First-principles data

We ran HSE06@PBE on the (010) surface of Ga3P2As (Imm2) (17.8 Å film) and found that its theoretical energy band gap is 1.58 eV. We ran PBEsol on BaSrNF (R3m, no. 160) and found that its theoretical energy band gap is 1.52 eV. When the (100) Zr₂N surface (P4₂/mnm, no. 136) (film thickness 5.4 Å) is calculated with PBE, the theoretical energy band gap is 0.00 eV. When a slab model of the (001) surface of AlAs (roughly 8 Å in thickness, outermost Al sites occupied by B) is calculated with PW91, the theoretical energy band gap is 0.00 eV. We ran HSE06@PBE on ordered NaTa₀.₅Nb₀.₅O₃ (R3m, no. 160) and found that its theoretical energy band gap is 4.19 eV. When a two-dimensional crystal of ordered Sn₀.₅Ge₀.₅Se₂ is calculated with HSE06@PBE, the theoretical energy band gap is 0.78 eV. We ran PBEsol on Pd3PtGeSi3 (Pm) and found that its theoretical energy band gap is 0.00 eV. We ran HSEsol on Sb₂SSeTe (P2₁/m, no. 11) and found that its theoretical energy band gap is 0.22 eV.